Simulation summary

SOGGA11 predicts that Cu4Co4Pt2MnNi (I4/mmm) has a magnetic moment of 0.98 μB/atom.